First-principles data

formula, symmetry, system, theory, remark, result
monoclinic HfO₂, -, "complex of Mg substituting for Hf and Sc substituting for Hf, charge 0, spin 1/2, about C1 symmetry, nucleus: O with 1 O at 1.33 Å, 1 Mg at 2.28 Å and 1 Hf at 2.31 Å, 1.33 Å from the atom with the most spin", r2SCAN on HSE06 geometries, in a test radical the isotropic part was over 25% off the all-electron value, isotropic ¹⁷O hyperfine coupling a -55.9 MHz; axial ¹⁷O hyperfine coupling b (A∥ = a + 2b) -70.7 MHz
baddeleyite (ZrO₂), -, "complex of Y substituting for Zr and Y substituting for Zr, charge -1, spin 1/2, about C1 symmetry, nucleus: O with 2 Zr at 2.00 to 2.14 Å and 1 Y at 2.18 Å, 2.87 Å from the atom with the most spin", PBEsol on HSE06 geometries, this charge is never the stable one, isotropic ¹⁷O hyperfine coupling a -5.28 MHz; axial ¹⁷O hyperfine coupling b (A∥ = a + 2b) -9.58 MHz; quadrupole coupling eQVzz/h of ¹⁷O -1.34 MHz; net spin on the atom (in its Voronoi cell) 0.062 electrons
alpha-Al2O3, R-3c, "F on O's site next to Zr on Al's site, charge +1, spin 1/2, about C1 symmetry, nucleus: O with 3 Al at 1.83 to 1.99 Å and 1 Zr at 2.16 Å, 2.16 Å from the atom with the most spin", r2SCAN on HSE06 geometries, in a test radical the isotropic part was over 25% off the all-electron value, isotropic ¹⁷O hyperfine coupling a -9.09 MHz; axial ¹⁷O hyperfine coupling b (A∥ = a + 2b) -5.40 MHz
HfZrO₄, Pc, "complex of C substituting for O and W substituting for Hf, polar orthorhombic phase, Hf and Zr in alternate (001) planes, charge +1, spin 1/2, on the O site with 2 Hf and 1 Zr at a mean 2.11 Å, about C1 symmetry, nucleus: O with 1 W at 2.07 Å, 1 Hf at 2.08 Å and 1 Zr at 2.22 Å, 2.6 Å from the atom with the most spin", PBEsol on HSE06 geometries, this charge is never the stable one, isotropic ¹⁷O hyperfine coupling a -7.27 MHz; axial ¹⁷O hyperfine coupling b (A∥ = a + 2b) -13.0 MHz; quadrupole coupling eQVzz/h of ¹⁷O -2.57 MHz; net spin on the atom (in its Voronoi cell) 0.083 electrons
zircon-type HfSiO₄, -, "complex of Al substituting for Si and antisite Si on the Hf sublattice, charge -2, spin 1/2, about C1 symmetry, nucleus: O with 2 Si at 1.65 to 1.76 Å and 1 Hf at 2.35 Å, 1.76 Å from the atom with the most spin", r2SCAN on HSE06 geometries, in a test radical the isotropic part was over 25% off the all-electron value, isotropic ¹⁷O hyperfine coupling a -87.3 MHz; axial ¹⁷O hyperfine coupling b (A∥ = a + 2b) -7.59 MHz
beta-Ga₂O₃, -, "complex of Fe substituting for Ga and an interstitial Li atom, charge +1, spin 5/2, on the Ga site with 6 O at a mean 2.00 Å, about C1 symmetry, nucleus: O with 2 Ga at 1.83 to 1.96 Å and 1 Fe at 1.94 Å, 1.94 Å from the atom with the most spin", hybrid DFT (HSE06), -, isotropic ¹⁷O hyperfine coupling a -13.7 MHz; axial ¹⁷O hyperfine coupling b (A∥ = a + 2b) -2.59 MHz; quadrupole coupling eQVzz/h of ¹⁷O 4.41 MHz; field-gradient asymmetry η 0.64; net spin on the atom (in its Voronoi cell) 0.147 electrons; net s spin on the atom (in its PAW sphere) 0.008 electrons
wurtzite ZnO, P6₃mc, "S substituting for O, charge +1, spin 1/2, about C1 symmetry, nucleus: O with 4 Zn at 1.94 to 1.99 Å, 3.28 Å from the atom with the most spin", PBEsol on HSE06 geometries, this charge is never the stable one; not fully relaxed; probably depends on the cell's size; sensitive to the k-mesh, isotropic ¹⁷O hyperfine coupling a -0.82 MHz; axial ¹⁷O hyperfine coupling b (A∥ = a + 2b) -2.95 MHz; net spin on the atom (in its Voronoi cell) 0.019 electrons